Simulation summary

crystal; symmetry; system; theory; remark; result
tetragonal SrTiO3; I4/mcm; Ru on Ti's site, charge -1, spin 1/2, about C4h symmetry; r2SCAN on HSE06 geometries; some of the distortion may be the host's own; "total net spin on oxygen atoms 0.26 electrons; total net spin on ruthenium atoms 0.78 electrons; total net spin on strontium atoms 0.00 electrons; total net spin on titanium atoms -0.04 electrons"
rutile TiO2; P42/mnm; Os on Ti's site, charge +2, spin 1, about C2h symmetry; PBEsol on HSE06 geometries; -; "total net spin on oxygen atoms 0.69 electrons; total net spin on osmium atoms 1.13 electrons; total net spin on titanium atoms 0.18 electrons"
rutile SnO2; P42/mnm; Os on Sn's site, charge +1, spin 3/2, about D2h symmetry; r2SCAN on HSE06 geometries; -; "total net spin on oxygen atoms 0.92 electrons; total net spin on osmium atoms 2.01 electrons; total net spin on tin atoms 0.06 electrons"